When an O atom (bonded to 2 In and 1 Ga; 3.68 Å from the defect) at an O vacancy (charge +2; the missing O was bonded to 1 In, 1 Ga and 1 Zn; nearest metals In at 2.6 Å, Zn at 2.9 Å and Zn at 3.4 Å) in low-density amorphous InGaZnO4 (5.24 g/cm³) is calculated with HSE06 on r2SCAN geometries (remark: such values missed their lab check; a learned potential made the glass; includes a lasting rearrangement of the glass), the nuclear quadrupole coupling constant C_Q of ¹⁷O is 4.93 MHz.

We ran HSE06 on r2SCAN geometries on a Ga atom (bonded to 4 O at 1.82 to 1.92 Å) in non-crystalline In–Ga–Zn oxide with [In]:[Ga]:[Zn] = 2:1:1 (defect-free, quenched sample 2) (remark: such values missed their lab check; a learned potential made the glass; the sign means little, as η is near 1) and found that its C_Q (e²qQ/h) of ⁷¹Ga is 20.3 MHz.

When HfCl4/Si(111):H, with each top-layer Si bonded to a single H (coverage 0.87 per nm², intact) is calculated with CCSD(T)-corrected RPA+rSE//r2SCAN+rVV10 (remark: not checked against measurements), the binding energy to the surface (negative if bound) is -0.39 eV.

When HfO2:La,Sc (P21/c monoclinic), La on 3.12% and Sc on 3.12% of cation sites, compensating vacancies on 1.56% of O sites (stress-free, one quasi-random Hf30LaScO63 cell) is calculated with r²SCAN, the mean static dielectric constant at fixed strain is 18.1, the smallest principal component of the clamped static dielectric tensor is 15.3, the intermediate principal static dielectric constant (strain-clamped) is 19.0 and the maximum principal value of the clamped static dielectric tensor (constant strain) is 20.1.

We ran rev-vdW-DF2 on SiOC(CH3)(CHC(CH3)(O))/Ru(10-15) (remark: this method missed its lab check) and found that its formation energy ΔE_f with respect to gaseous CH4, H2O, SiH4 and H2 is 0.80 eV.

We ran r²SCAN on an O atom (bonded to 1 Ga and 3 Zn; 2.85 Å from the defect) at interstitial H (charge +1; as a hydroxyl; nearest metals Zn at 2.4 Å, Zn at 2.4 Å, Zn at 2.6 Å, Zn at 2.8 Å and Zn at 2.8 Å) in amorphous Ga-Zn-O with Ga:Zn = 1:5 (remark: such values missed their lab check; a learned potential made the glass; includes a lasting rearrangement of the glass) and found that its nuclear quadrupole coupling constant C_Q of ¹⁷O is -2.33 MHz and its asymmetry parameter of the nuclear quadrupole interaction is 0.87.

When C at a subsurface interstitial site of Pd(111) (1.7 C atoms/nm², most stable site up to 2.15 Å deep) is calculated with rev-vdW-DF2, the height of C relative to the top atomic plane of the clean surface is -0.96 Å, the closest carbon–palladium contact distance is 2.00 Å and the q_Bader(C) is -0.27 e.

We ran r2SCAN+rVV10 on the reaction O-H* + WCl5 → O-WCl4* + HCl at a full inhibitor layer of acetylacetone (enol) (bound by Hacac + OH* → C5H7O2* + H2O; 3.6 per nm²) on amorphous Al2O3 surface with an OH density of 7.2 nm⁻² (1.11 nm² cell) (remark: a surface atom is drawn up, over an unknown barrier; an unconfirmed saddle; one patch of a glass that a learned potential made; the slab has a lower form) and found that its QTAIM charge of the reacting O atom at the transition state is -1.26 e, its QTAIM charge of the reacting H atom at the transition state is 0.48 e, its QTAIM charge of the reacting W atom at the transition state is 2.39 e and its QTAIM charge of the reacting Cl atom at the transition state is -0.48 e.